{"formula": "tetragonal rutile SnO2", "xc": "LDA", "bulk modulus [GPa]": 207, "lab value": "bulk modulus = 212.3 GPa (rutile)"}
{"formula": "Zn3SSeTe", "sg": "#156", "xc": "PET-MAD-S 1.6 (machine-learned potential)", "bulk modulus [GPa]": 59}
{"formula": "wurtzite AlP", "sg": "#186", "xc": "LDA", "bulk modulus [GPa]": 90, "lab value": "AlP (F-43m): bulk modulus = 95 GPa"}
{"formula": "Rb2PtCl4", "sg": "#123", "xc": "PBE", "bulk modulus [GPa]": 11}
{"formula": "Fe2CoPdNi4", "sg": "#12", "xc": "EAM (force field)", "bulk modulus [GPa]": 150}
{"formula": "Li3VS4", "sg": "P-43m", "xc": "r2SCAN", "bulk modulus [GPa]": 13}
{"formula": "HfN", "sg": "#225", "case": "at the lattice parameters of TiN", "xc": "PET-OMat-S (machine-learned potential)", "bulk modulus [GPa]": 609, "lab value": "unstrained HfN (rock salt, Fm-3m): bulk modulus = 306 GPa"}
{"formula": "TiSiO4", "sg": "#31", "xc": "MACE-MPA-0 (machine-learned potential)", "bulk modulus [GPa]": 237}
{"formula": "Mg", "sg": "Fm-3m", "xc": "optB88-vdW", "bulk modulus [GPa]": 37, "lab value": "Mg (P63/mmc): bulk modulus = 35.6 GPa (polycrystal)"}
{"formula": "B3PAsSb", "sg": "P3m1", "xc": "PBE", "bulk modulus [GPa]": 124}
{"formula": "Fe3CoPt3Ni5", "sg": "#47", "xc": "PET-OMat-S (machine-learned potential)", "bulk modulus [GPa]": 172}
{"formula": "Ga2AlSb3", "sg": "#119", "xc": "PET-OMat-S (machine-learned potential)", "bulk modulus [GPa]": 47}
{"formula": "Sc2Zr2Al3", "sg": "#191", "xc": "PET-MAD-S 1.6 (machine-learned potential)", "bulk modulus [GPa]": 74}
{"formula": "Ag", "sg": "Fm-3m", "xc": "r2SCAN", "bulk modulus [GPa]": 105, "lab value": "bulk modulus = 103.6 GPa"}
{"formula": "In2Al2GaSb5", "sg": "#5", "xc": "PET-OMat-S (machine-learned potential)", "bulk modulus [GPa]": 43}
{"formula": "B2 MgAg", "sg": "Pm-3m", "xc": "SCAN", "bulk modulus [GPa]": 78, "lab value": "bulk modulus = 66 GPa"}